First-principles data

According to HSE06, the W-N pair (W_{Hf}–N_{O}) in ordered Hf₀.₅Zr₀.₅O₂ (Pc) (polar orthorhombic phase, Hf and Zr in alternate (001) planes, charge 0, spin 1/2, on the O site with 2 Hf and 1 Zr at a mean 2.11 Å, about C1 symmetry, nucleus: Hf with 7 O at 2.02 to 2.31 Å, 3.77 Å from the atom with the most spin) has a net spin on the atom (in its Voronoi cell) of 0.004 electrons and a net d spin on the atom (in its PAW sphere) of 0.003 electrons.